First-principles data

| formula | space group | method | result |
|---|---|---|---|
| rhombohedral Ti₇Fe₆ | R3̄m | SevenNet-0 (machine-learned potential) | elastic constant C44 22.40 GPa; highest zone-centre vibration of the computed cell 293.4 cm⁻¹; Poisson's ratio (Hill average) 0.377; longitudinal speed of sound in a polycrystal 5.073 km/s; transverse speed of sound in a polycrystal 2.256 km/s; elastic Debye temperature 319.1 K |
| trigonal InAlPSb | P3m1 | PBEsol | elastic constant C44 22.36 GPa; Poisson's ratio (Hill average) 0.291; Vickers hardness (empirical estimate) 4.297 GPa; longitudinal speed of sound in a polycrystal 4.638 km/s; transverse speed of sound in a polycrystal 2.517 km/s; elastic Debye temperature 277.9 K |
| tetragonal Rb₂TiCl₄Br₂ | I4/mmm | PET-OMat-S (machine-learned potential) | elastic constant C44 5.65 GPa; Poisson's ratio (Hill average) 0.292; longitudinal speed of sound in a polycrystal 2.315 km/s; transverse speed of sound in a polycrystal 1.255 km/s; elastic Debye temperature 131.6 K |
| tetragonal RhCo₈ | I4/mmm | MACE-MPA-0 (machine-learned potential) | elastic constant C44 138.6 GPa; Poisson's ratio (Hill average) 0.280; longitudinal speed of sound in a polycrystal 6.049 km/s; transverse speed of sound in a polycrystal 3.346 km/s; elastic Debye temperature 493.1 K |
| rhombohedral ScBiSe₃ | R3m | MACE-MPA-0+D3(BJ) (machine-learned potential) | elastic constant C44 17.33 GPa; Poisson's ratio (Hill average) 0.283 |
| Rh2Co3 | R-3m | SevenNet-l3i5 (machine-learned potential) | elastic constant C44 80.03 GPa; Poisson's ratio (Hill average) 0.317; longitudinal speed of sound in a polycrystal 5.715 km/s; transverse speed of sound in a polycrystal 2.959 km/s; elastic Debye temperature 428.3 K |
| Y2Ir3Rh | R-3m | MACE-MPA-0 (machine-learned potential) | elastic constant C44 62.64 GPa; Poisson's ratio (Hill average) 0.337; longitudinal speed of sound in a polycrystal 4.576 km/s; transverse speed of sound in a polycrystal 2.270 km/s; elastic Debye temperature 288.3 K |
| tetragonal LaZn₃Al | I4mm | SevenNet-l3i5 (machine-learned potential) | elastic constant C44 19.00 GPa; Poisson's ratio (Hill average) 0.370; longitudinal speed of sound in a polycrystal 3.715 km/s; transverse speed of sound in a polycrystal 1.685 km/s; elastic Debye temperature 207.6 K |